Computed values

According to harmonic transition-state theory on optB88-vdW//rev-vdW-DF2, decomposition of surface-bound RuCl(CO)₂ to RuCl(CO)* and CO* on Ru/Si-terminated CsCl-type RuSi (110) (remark: the same calculation in rev-vdW-DF2 missed its lab check on barriers) has a log10 of the forward rate constant in s⁻¹ (200 °C) of 4.5, a log10 of the forward rate constant in s⁻¹ (300 °C) of 5.9, a log10 of the forward rate constant in s⁻¹ (400 °C) of 6.9 and a log10 of the backward rate constant in s⁻¹ (300 °C, per site at unit coverages) of 4.6.

At the harmonic transition-state theory on RPBE//rev-vdW-DF2 level, the reaction NH3* + O* → NH2* + OH* on W(110) (remark: a lower minimum lies just before the saddle) shows a log10 of the forward rate constant in s⁻¹ (200 °C, per site at unit coverages) of 1.5, a log10 of the forward rate constant in s⁻¹ (300 °C, per site at unit coverages) of 3.4 and a log10 of the forward rate constant in s⁻¹ (400 °C, per site at unit coverages) of 4.7.